Simulation summary

Compound, Space group, System, Method, Remark, Result
AuMg6Sb, Amm2, -, r2SCAN+SOC, doubtful, electronic density of states near the Fermi level (within about 0.2 eV) 0.287 states/eV per atom
SnMgS2, P4/mmm, -, r2SCAN meta-GGA, -, electronic density of states near the Fermi level (within about 0.2 eV) 0.028 states/eV per atom
ReZnS4, P2/m, -, DFT (PBEsol), -, electronic density of states near the Fermi level (within about 0.2 eV) 0.463 states/eV per atom
WMoN2, Imm2, -2% uniaxial strain along [100], DFT (PBE), -, electronic density of states near the Fermi level (within about 0.2 eV) 0.535 states/eV per atom; avg. Fermi velocity v_F 5.795 10⁵ m/s; elastic strain energy 7.197 meV/atom; applied uniaxial stress (σ > 0 for tension) -11.03 GPa
Ru2Si, P63/mmc, -, DFT (PBE), -, electronic density of states near the Fermi level (within about 0.2 eV) 1.280 states/eV per atom; spin polarization near E_F -17.10 %; maximum atom-resolved spin moment 0.465 μB
TiSTe, -, "free-standing 2D crystal, +1% equibiaxial in-plane strain", PBE+SOC, doubtful, electronic density of states near the Fermi level (within about 0.2 eV) 0.372 states/eV per atom
NbZr2N3, Immm, -, r2SCAN meta-GGA, -, electronic density of states near the Fermi level (within about 0.2 eV) 0.344 states/eV per atom
NiRuSi4, R-3m, -, DFT (PBE), -, electronic density of states near the Fermi level (within about 0.2 eV) 0.351 states/eV per atom
Cu5Ni2, R-3m, (0001) plane strained biaxially by +1.2%, DFT (PBEsol), -, electronic density of states near the Fermi level (within about 0.2 eV) 0.542 states/eV per atom
TiVSnS6, -, "sheet, -1% biaxial strain in its plane", r2SCAN meta-GGA, -, electronic density of states near the Fermi level (within about 0.2 eV) 0.426 states/eV per atom
L11 CuPt, -, -, WC, -, electronic density of states near the Fermi level (within about 0.2 eV) 0.442 states/eV per atom; avg. Fermi velocity v_F 7.187 10⁵ m/s
SnHgK2I6, P4/mmm, -, DFT (PBE), -, electronic density of states near the Fermi level (within about 0.2 eV) 0.149 states/eV per atom
CdB4Sn, Pmmm, -, DFT (PBEsol), -, electronic density of states near the Fermi level (within about 0.2 eV) 0.249 states/eV per atom
AlPAs2, P-3m1, with the lattice vectors of AlBAs2, DFT-LDA, -, electronic density of states near the Fermi level (within about 0.2 eV) 0.417 states/eV per atom
Sn2GePb, P-4m2, -, DFT (PBE), -, electronic density of states near the Fermi level (within about 0.2 eV) 0.168 states/eV per atom
ZrWSe5, I4mm, at 1.5 GPa, rSCAN, doubtful, electronic density of states near the Fermi level (within about 0.2 eV) 0.517 states/eV per atom
CoAuCu2Sn4, P3m1, -, DFT-LDA, -, electronic density of states near the Fermi level (within about 0.2 eV) 0.395 states/eV per atom
WPF, P-6m2, -, vdW-DF, -, electronic density of states near the Fermi level (within about 0.2 eV) 1.007 states/eV per atom
Ti3ZrN4, Pm-3m, uniaxially strained by -2% along [001], DFT (PBEsol), -, electronic density of states near the Fermi level (within about 0.2 eV) 0.405 states/eV per atom; elastic strain energy 6.441 meV/atom; applied uniaxial stress (σ > 0 for tension) -11.42 GPa
Mo3NbC2N2, Pm, -, DFT-LDA, -, electronic density of states near the Fermi level (within about 0.2 eV) 0.242 states/eV per atom
WNb, Cmmm, -, DFT (PBE), -, electronic density of states near the Fermi level (within about 0.2 eV) 0.653 states/eV per atom; avg. Fermi velocity v_F 7.204 10⁵ m/s; Voigt–Reuss–Hill shear modulus 79.00 GPa; modulus of elasticity (Hill average) 213.6 GPa
La2RuAlO6, Fm-3m, -, DFT (PBEsol), -, electronic density of states near the Fermi level (within about 0.2 eV) 0.403 states/eV per atom
MnRuAs, P-62m, -1% biaxial strain in the (0001) plane, DFT (PBE), -, electronic density of states near the Fermi level (within about 0.2 eV) 0.471 states/eV per atom; spin polarization near E_F -24.36 %; maximum atom-resolved spin moment 3.553 μB; elastic strain energy 2.650 meV/atom; average in-plane stress (tensile positive) -2.823 GPa
TiTa2C3, Immm, -, revPBE, -, electronic density of states near the Fermi level (within about 0.2 eV) 0.307 states/eV per atom
Mn2CoPd, P-6m2, -, rSCAN, not the ground state, electronic density of states near the Fermi level (within about 0.2 eV) 0.346 states/eV per atom; avg. Fermi velocity v_F 6.131 10⁵ m/s; spin polarization near E_F -9.74 %; maximum atom-resolved spin moment 3.801 μB
RuNi2Ge, Fm-3m, on the lattice of RuNi2Cd, DFT (PBEsol), -, electronic density of states near the Fermi level (within about 0.2 eV) 1.404 states/eV per atom; avg. Fermi velocity v_F 1.866 10⁵ m/s; spin polarization near E_F -27.86 %; maximum atom-resolved spin moment 0.575 μB
α-Ti, P63/mmc, -, rSCAN, -, electronic density of states near the Fermi level (within about 0.2 eV) 0.903 states/eV per atom; avg. Fermi velocity v_F 3.161 10⁵ m/s
Nb3TaN4, P-6m2, (0001) plane strained biaxially by +1.5%, DFT (PBE), doubtful, electronic density of states near the Fermi level (within about 0.2 eV) 0.105 states/eV per atom
AlRhRu, Pmmm, -, DFT (PBEsol), -, electronic density of states near the Fermi level (within about 0.2 eV) 1.261 states/eV per atom; avg. Fermi velocity v_F 3.043 10⁵ m/s; spin polarization near E_F -2.53 %; maximum atom-resolved spin moment 0.417 μB
WSnSe4, P2/m, -, rev-vdW-DF2, -, electronic density of states near the Fermi level (within about 0.2 eV) 0.393 states/eV per atom
In4N2PSb, Cm, "+2% equibiaxial strain in (001), other strain components zero", r2SCAN meta-GGA, -, electronic density of states near the Fermi level (within about 0.2 eV) 0.188 states/eV per atom; elastic strain energy 9.084 meV/atom; average in-plane stress (tensile positive) 3.081 GPa
TaAsI, P3m1, -, PBE+D3(BJ), -, electronic density of states near the Fermi level (within about 0.2 eV) 0.686 states/eV per atom; avg. Fermi velocity v_F 4.087 10⁵ m/s